First-principles data

| crystal | case | method | remark | gallium-69 contact hyperfine constant [MHz] | dipolar hyperfine coupling T(⁶⁹Ga) (A∥ = A_iso + 2T) [MHz] |
|---|---|---|---|---|---|
| α-GaN | Hg incorporated on the Ga sublattice, charge 0, spin 1/2, about Cs symmetry, nucleus: Ga with 4 N at 1.94 to 1.95 Å, 1.95 Å from the atom with the most spin | DD-PBE0 on HSE06 geometries | the isotropic part lacks core polarization | -74.6 | 2.04 |